Computed values

Rh2RuCuTa8 in I4/mmm by r²SCAN+SOC -> density of states within about 0.4 eV of the Fermi level 0.844 states/eV per atom